crystal; space group; system; theory; remark; result
bare Ru(0001); -; "band of the symmetric stretch of H bonded to B and Ru (the lower in wavenumber of 2 such; one mode per cell) at the reacting site after the step BH3 → BH2* + H*, 1.0 nm² cell"; rev-vdW-DF2; "such values missed their lab check in r2SCAN+rVV10; the product may have lower forms"; harmonic frequency 1840 cm-1
gaseous C2F5Br; -; name: bromopentafluoroethane; binary-encounter-Bethe (BEB) theory on G0W0 levels//ωB97X-D3(BJ); not checked against measurements; "total ionisation cross section σ_ion for 100 eV electrons 12.1 Å²; total ionisation cross section σ_ion for 200 eV electrons 10.7 Å²; total ionisation cross section σ_ion for 500 eV electrons 6.94 Å²; total ionisation cross section σ_ion for 1000 eV electrons 4.38 Å²"
the reaction Me-amd* → CH3NC(CH3)NCH2* + H* on Co/Si-terminated CoSi2(110); -; Me-amd: N,N'-dimethylacetamidinate; RPBE//rev-vdW-DF2; not checked against measurements; reaction energy relative to isolated adsorbed species, without coadsorbate interactions -0.05 eV
SiO2/Si(110); -; "added O atom (bonded to 1 H at 0.97 Å and 1 Si at 1.60 Å with an angle of 120°; 4.8 Å into the amorphous SiO2 from the interface) at a Si dangling bond (backed by three O) with added OH (charge 0; 4.5 Å into the amorphous SiO2 from the interface) in a stack"; PBEsol ΔSCF on HSE06 geometries; "atoms' shifts narrowly missed their lab check; one small model of the interface"; "O 1s binding energy shift relative to the average inside the defect-free amorphous SiO2 -0.43 eV; initial-state contribution to the O 1s core-level shift relative to the mean line position inside defect-free amorphous SiO2 -0.69 eV; O 1s CLS, screening part (ref. mean line inside defect-free a-SiO2) 0.26 eV"
H loss from Si3H8* to give SiH3SiH2SiH2* and H* on the Si-terminated (112) facet of tetragonal-phase WSi2 already carrying 12.9 O adatoms per nm²; -; slab area 1.24 × 10⁻¹⁴ cm² per cell; harmonic transition-state theory on RPBE//rev-vdW-DF2; "the surface itself rearranges; may include a further rebuilding of the surface"; "log10 of the reverse reaction rate per site in s⁻¹ at unit coverages and 300 °C 1.1; common logarithm of the reaction probability per surface collision from the gas phase at 300 °C, layer blocking not included -20.6"
wurtzite AlN; -; Zr–Ti complex (ZrAl–TiAl), charge -1, spin 1/2, about Cs symmetry, nucleus: N with 3 Al at 1.87 to 1.89 Å, 1 Ti at 2.09 Å and 1 Zr at 2.59 Å, 2.59 Å from the atom with the most spin; DD-PBE0 on HSE06 geometries; the ground state is unsure; "isotropic part of the nitrogen-14 hyperfine tensor -1.46 MHz; ¹⁴N anisotropic hyperfine constant b (A∥ = a + 2b) 1.94 MHz; local spin population from Voronoi analysis 0.044 electrons"
4H-SiC; -; Sc–P complex (ScSi–PSi), 4H polytype, charge +1, spin 1/2, on the quasi-cubic site of Si and the quasi-cubic site of Si, about C1 symmetry, nucleus: Si with 4 C at 1.87 to 1.88 Å, 1.87 Å from the atom with the most spin; PBEsol on HSE06 geometries; -; local spin population from Voronoi analysis 0.006 electrons
MgAl2O4; Fd-3m; cleavage on the (111) plane, spinel structure, a corrugated cut whose sides interlock by 0.65 Å, with Mg outermost on one side and O on the other; PBEsol on rescaled r2SCAN geometries; "not checked against measurements; may depend on the slab's thickness"; relaxed work of separation W_sep in the 1×1 surface cell (both surfaces combined) 5.26 J/m^2
diffusion of the Cu vacancy along the coincidence interface of Al-terminated θ-CuAl2(001) with Ti(0001); -; 3:15 surface unit cells, twist angle 15°, in-plane strain in Ti of 0.1% and -3.6%; RPBE; "the same calculation in r2SCAN missed its lab check; an idealized interface; metastable, as the host can rebuild around the defect; not relaxed in its magnetic state; the interface was relaxed in a higher electronic state"; defect segregation energy with respect to bulk CuAl2 (negative = bound) -0.31 eV
amorphous In-Ga-Zn oxide (In:Ga:Zn = 4:2:3); -; "In atom (with a share of the trapped electrons; neighbours O at 2.08, 2.15 and 2.16 Å; nearest metal In at 2.83 Å; 4.87 Å from the defect) at interstitial H (charge -1; as a hydroxyl; nearest metals Zn at 2.4 Å, In at 2.7 Å, In at 2.8 Å, In at 2.8 Å and Ga at 3.4 Å)"; DFT-r2SCAN; "such values missed their lab check, which had only other elements; a learned potential made the glass; it may ionize in a larger cell; metals trap two of the electrons, and in HSE06 such forms are almost never as stable as charge +1; includes a lasting rearrangement of the glass"; "¹¹⁵In NQCC (C_Q) 282 MHz; EFG asymmetry parameter η 0.78"
a-InGaO (In:Ga = 3:1); -; "In atom (bonded to 5 O; to 6 O without the defect; 2.23 Å from the defect) at an O vacancy (charge 0; the missing O was bonded to 3 In; nearest metals In at 1.6 Å, In at 2.2 Å, In at 2.6 Å, In at 2.8 Å and Ga at 3.0 Å)"; HSE06 on r2SCAN geometries; "such values missed their lab check, which had only other elements; a learned potential made the glass"; ¹¹⁵In NQCC (C_Q) -110 MHz
(Ca, Ta):ZrO2, antipolar orthorhombic Pbca, Ca/(all cations) = 6.25%, Ta/(all cations) = 12.5%; -; zero stress, one Zr26Ta4Ca2O64 special quasirandom structure (SQS); r2SCAN+rVV10; -; "Ta effective coordination number 6.6; average bond length lav of Ta 2.046 angstrom; Zr effective coordination number 6.7; average bond length lav of Zr 2.146 angstrom; Ca effective coordination number 6.8; average bond length lav of Ca 2.300 angstrom"